When the (011) twin boundary in m-HfO2 is calculated with r²SCAN (remark: from thin grains and few k-points, so it can be tenths of an eV off; the two grains' band edges are offset, which narrows the gap; may depend on the cell's size), the topmost occupied level with respect to the bulk VBM is 0.05 eV and the lowest empty level referenced to the bulk CBM is 0.21 eV.
We ran r²SCAN on the Σ21 (4-21)[11-2] symmetric tilt grain boundary in diamond-cubic Si (remark: from thin grains and few k-points, so it can be tenths of an eV off) and found that its topmost occupied level with respect to the bulk VBM is -0.08 eV and its lowest empty level referenced to the bulk CBM is 0.19 eV.
We ran PBEsol on the Σ3 ATGB with boundary planes (22-1) and (001) and tilt axis [1-10] in cubic rock-salt MgO (remark: from thin grains and few k-points, so it can be tenths of an eV off; the two grains' band edges are offset, which narrows the gap) and found that its topmost occupied level with respect to the bulk VBM is -0.04 eV and its lowest empty level referenced to the bulk CBM is -0.98 eV.
We ran r²SCAN on the (331)/[1-10] symmetric tilt GB of rutile SnO2 (remark: from thin grains and few k-points, so it can be tenths of an eV off; the two grains' band edges are offset, which narrows the gap; a lower structure may exist) and found that its topmost occupied level with respect to the bulk VBM is 0.26 eV and its lowest empty level referenced to the bulk CBM is -0.01 eV.